Calculations on the elementary step AlI₃* → AlI₂* + I* at the Al/Co-terminated (110) surface of CoAl with harmonic transition-state theory on rev-vdW-DF2 (remark: this method missed its lab check on barriers; a bond is so stretched that an adsorbate may be little more than its pieces; it probably has a faster way to split) yield a log10 kb (s⁻¹ per site, unit coverages) at 300 °C of 6.9.

With harmonic transition-state theory on optB88-vdW//rev-vdW-DF2, we obtain for AlHCl₂(a) → AlCl₂(a) + H(a) on the Ir(111) facet (remark: the same calculation in rev-vdW-DF2 missed its lab check on barriers) a log10 kb (s⁻¹ per site, unit coverages) at 300 °C of 12.2 and a common logarithm of the reaction probability per molecule striking the surface from the gas at 300 °C of 0.0.

With harmonic transition-state theory on RPBE//rev-vdW-DF2, we obtain for the reaction Ru(acac)* + O* → Ru(CH3C(O)CHC(CH2)O)* + OH* on Ru(10-11) (acac: acetylacetonate) (remark: the barrier may be too low, as DFT didn't follow the whole path) a log10 kb (s⁻¹ per site, unit coverages) at 300 °C of 5.4.

With harmonic transition-state theory on RPBE//rev-vdW-DF2, we obtain for the reaction ring-C6* → chain-C6* on Al-terminated θ-CuAl2(001) (chain-C6: a chain of bare carbon atoms, ring-C6: a ring of bare carbon atoms) a log10 of the reverse rate coefficient in s⁻¹ at 300 °C of -9.0.

With harmonic transition-state theory on r2SCAN+rVV10//rev-vdW-DF2, we obtain for the reaction WO2Cl* → WOCl* + O* on Si-terminated tetragonal WSi2(112) (remark: the same calculation in rev-vdW-DF2 missed its lab check on barriers; the surface itself rearranges; the saddle has no imaginary mode on a rigid slab) a log10 kb (s⁻¹ per site, unit coverages) at 300 °C of 0.6.

With harmonic transition-state theory on rev-vdW-DF2, we obtain for the reaction Si2H6* + Br* → SiH3SiH2* + HBr* on Si-terminated TaSi2(10-12) (remark: this method missed its lab check on barriers) a log10 kb (s⁻¹ per site, unit coverages) at 300 °C of 10.1.

With harmonic transition-state theory on r2SCAN+rVV10//rev-vdW-DF2, we obtain for the transfer of one chlorine atom from adsorbed MoO₂(NH)Cl₂ to the Mo/N-terminated β-Mo₂N(001) surface to leave adsorbed MoO₂(NH)Cl (remark: the same calculation in rev-vdW-DF2 missed its lab check on barriers; the program warned about an electronic state) a log10 kb (s⁻¹ per site, unit coverages) at 300 °C of 1.2.

With harmonic transition-state theory on RPBE//rev-vdW-DF2, we obtain for the reaction SiCl2* → SiCl* + Cl* on Co/Si-terminated CoSi(100) precovered with 10.2 O per nm² (1.17 nm² cell) (remark: the surface itself rearranges; the layer rearranges into a lower form than its reference; an adsorbed state may be short-lived; the layer has a lower arrangement that the search missed; the saddle has no imaginary mode on a rigid slab; may include a further rebuilding of the surface; may be too fast, as any rise to the separated fragments isn't counted) a log10 kb (s⁻¹ per site, unit coverages) at 300 °C of 3.6.